DFT results

Q: What does Boltzmann equation in r2SCAN give for copper scandium selenide (Cu2ScSe3) (C2/m) (remark: without scattering by electrons; metallic, and in good metals electrons carry most of the heat; the lattice part leaves out scattering by electrons, so may be too high)?
A: The max/min LTC anisotropy at 300 K (DFT-r2SCAN + BTE) is 2.11, the lowest directional κL at 300 K (r2SCAN, phonon BTE) is 1.15 W/(m·K) and the avg. lattice thermal conductivity (LTC) at 300 K with the r2SCAN meta-GGA is 1.93 W/(m·K).

Q: What does r²SCAN give for Ag2ZnGeSe2S2 (Pmn21)?
A: The D_calc is 5.16 g cm⁻³, the E_compound − E_competing phases is 14 meV atom⁻¹ and the energy of cohesion is 3.18 eV atom⁻¹.

Task: estimate the r2SCAN+DMFT at 600 K with J = 1.2 eV and a fixed double counting, paramagnetic, with an assumed rate for phonons result for Heusler Ni2MnSb (Fm-3m) (j: 1.2, double counting: fixed, bands: r2scan, kelvin: 600) (remark: sensitive to the assumed scattering).
Answer: paramagnetic DMFT Seebeck coefficient at 600 K 17.8 μV/K

Task: estimate the r2SCAN+U result for the (010) face of olivine-type lithium manganese arsenate.
Answer: surface formation energy 0.75 J m⁻²

Q: What does r²SCAN give for magnesium zirconium niobium oxide (MgZrNb2O8) (P2)?
A: The G-modulus is 59 GPa and the Young's modulus is 158 GPa.

Q: What does r²SCAN give for titanium niobium carbide (Ti4NbC4) (I4/m)?
A: The bulk elastic modulus is 222 GPa.

Q: What does r²SCAN give for ordered Cd0.75Zn0.25S (P-43m)?
A: The D_calc is 4.63 g cm⁻³, the E_compound − E_competing phases is 13 meV atom⁻¹ and the energy of cohesion is 2.90 eV atom⁻¹.

Task: estimate the r²SCAN result for intermetallic La2MgNi9 (R3m).
Answer: ΔHf -0.23 eV atom⁻¹

Task: estimate the r2SCAN+rVV10 result for silver copper tantalum telluride (Ag2CuTaTe4) (P-42m).
Answer: theoretical Kane energy EP of the lowest direct interband transition 0.00 eV

Q: What does r2SCAN with the gap of HSE06, with independent particles give for B1 aluminum nitride?
A: The film k at 365 nm is 0.00 and the optical constant n of the film at a wavelength of 365 nm is 2.19.

Task: estimate the r²SCAN result for hafnium niobium nitride (Hf3NbN4) (R-3m).
Answer: magnetization M 0.00 Bohr magnetons per atom

Task: estimate the r2SCAN with the coupling to phonons result for sodium barium oxide (NaBa2O) (Cmme).
Answer: electronic heat capacity coefficient calculated with r2SCAN, after any correction for spin-orbit interaction 5.20 mJ/(mol K²)

Q: What does PBEsol give for DyMoC2 (Pnma)?
A: The D_calc is 9.28 g cm⁻³, the E_compound − E_competing phases is 30 meV atom⁻¹ and the density of states at the Fermi level is 0.38 per eV per atom.

Task: estimate the r2SCAN+rVV10 result for the (21-2) face of PS2 (P21).
Answer: surface formation energy 0.18 J m⁻²

Q: What does HSE06 give for barium magnesium sulfide (BaMg2S3) (C2/m)?
A: The theoretical smallest direct band-gap energy Eg,dir is 2.91 eV, the theoretical fundamental gap including spin–orbit effects is 2.90 eV, the D_calc is 3.49 g cm⁻³ and the E_compound − E_competing phases is 73 meV atom⁻¹.

Q: What does Boltzmann equation in r2SCAN give for Ga2SiTe (I-42d)?
A: The ratio of coherence conductivity κc to total lattice thermal conductivity κL at 300 K (BTE with the r2SCAN functional) is 1.00 %, the max/min LTC anisotropy at 300 K (DFT-r2SCAN + BTE) is 1.12, the lowest directional κL at 300 K (r2SCAN, phonon BTE) is 10.89 W/(m·K), the average relative linewidth ⟨Γ/ω⟩ at 300 K from the r2SCAN phonon Boltzmann equation is 0.60 % and the avg. lattice thermal conductivity (LTC) at 300 K with the r2SCAN meta-GGA is 11.8 W/(m·K).

Q: What does r²SCAN give for L12 TiPd3?
A: The G-modulus is 93 GPa and the Young's modulus is 241 GPa.

Task: estimate the anisotropic Eliashberg theory in r2SCAN result for Ti2BN (Cmcm).
Answer: anisotropic Migdal–Eliashberg critical temperature Tc (r²SCAN, SOC-corrected where applicable) 2.0 K

Q: What does Ziman's formula (on r2SCAN's electron-phonon coupling, with PBEsol's spin-orbit correction) give for Sc4SbS2 (C2/m) (spin-orbit: if heavy)?
A: The relative temperature coefficient of the electron-phonon resistivity, d(ln ρ)/dT, at 300 K is 0.375 % per K.

Task: estimate the r²SCAN result for Sc6Sb5Te (C2/m).
Answer: D_calc 5.48 g cm⁻³, E_compound − E_competing phases -3 meV atom⁻¹, energy of cohesion 4.44 eV atom⁻¹ and density of states at the Fermi level 0.23 per eV per atom

Task: estimate the HSE06 result for Cu2SiTe3 (Cc).
Answer: theoretical smallest direct band-gap energy Eg,dir 0.97 eV

Q: What does r²SCAN give for scandium niobate (C2/m)?
A: The bulk elastic modulus is 166 GPa.

Q: What does r2SCAN+U give for LuV2O6 (P-1)?
A: The ΔHf is -2.87 eV atom⁻¹.

Task: estimate the r2SCAN+rVV10 result for ordered inverse spinel zinc orthotitanate.
Answer: G-modulus 65 GPa and Young's modulus 174 GPa